{"compound": "Br₂Cl₄Rb₂Sn", "space_group": "#139", "method": "LDA", "average electron effective mass [mₑ]": 0.33}
{"compound": "AgBS2", "space_group": "C2/c", "system": "(001) surface, 9.2 Å film", "method": "LDA", "computed lowest direct band-gap energy E_dir [eV]": 1.656}